First-principles data

As measured, MnNbO4 (rutile, P42/mnm) has a Curie-Weiss temperature of -60 K (fit 78 to 295 K, magnetic susceptibility). r²SCAN+rVV10 fit to orders predicts that MnNbO₄ [I4₁md, No. 109] (transition: Curie) has a Curie–Weiss temperature ΘCW from exchange parameters fitted to magnetic orderings of 160 K, a magnon bandwidth W from a fit to the energies of magnetic configurations of 45 meV and a magnon stiffness by total-energy mapping analysis of 20 meV Å².
r²SCAN+rVV10 fit to orders predicts that CrSCl [I4₁md, No. 109] (transition: Curie) has a Curie–Weiss temperature ΘCW from exchange parameters fitted to magnetic orderings of 354 K, a magnon bandwidth W from a fit to the energies of magnetic configurations of 106 meV and a magnon stiffness by total-energy mapping analysis of 102 meV Å².
r²SCAN fit to orders gives Cr₂SeS₂ [C2/c, No. 15] (transition: Curie) a Curie–Weiss temperature ΘCW from exchange parameters fitted to magnetic orderings of 347 K, a magnon bandwidth W from a fit to the energies of magnetic configurations of 104 meV and a magnon stiffness by total-energy mapping analysis of 168 meV Å².
r²SCAN fit to orders gives AuCrSeS [R3m, No. 160] (transition: Néel) a Curie–Weiss temperature ΘCW from exchange parameters fitted to magnetic orderings of 128 K, a magnon bandwidth W from a fit to the energies of magnetic configurations of 43 meV and a magnon velocity from energy mapping of 2.2 km/s.
r²SCAN fit to orders predicts that rock-salt CrN [Fm-3m] (transition: Néel) has a Curie–Weiss temperature ΘCW from exchange parameters fitted to magnetic orderings of -1493 K.
r²SCAN fit to orders predicts that MgMnSeS [P4/nmm, No. 129] (transition: Néel) has a Curie–Weiss temperature ΘCW from exchange parameters fitted to magnetic orderings of -352 K and a magnon bandwidth W from a fit to the energies of magnetic configurations of 25 meV.